Calculated properties

Formula	Space group	Case	Method	Surface energy [J/m²]
BaGa2Sb2O7	R32	(10-14) surface	DFT-r2SCAN	0.74
YHf3N4	R-3m, No. 166	(01-18) slab	DFT-r2SCAN	1.55
Cu2SiS3	P2_1/c, No. 14	(10-2) slab	DFT-r2SCAN	0.37
Cs2S3	Cmc21	(221) surface	r²SCAN+rVV10	0.27
ScNbN2	P63/mmc	(10-13) surface	DFT-r2SCAN	2.61
Fe2C (diiron carbide)	Pnnm, No. 58	(101) slab	r²SCAN+rVV10	1.99
SnSe2 (stannic selenide)	Pa-3, No. 205	(100) slab	DFT-r2SCAN	0.09
CsSb2F7	C2/c, No. 15	(010) slab	DFT-r2SCAN	0.15
AuSi	Cmcm, No. 63	(100) slab	DFT-PBEsol	0.71
Zr4WN4	I4/m, No. 87	(310) slab	DFT-r2SCAN	1.70
KCo4Sb12	Im-3, No. 204	(301) slab	DFT-r2SCAN	0.85
Sr3Ag4Ga4	Immm	(100) surface	DFT-r2SCAN	0.66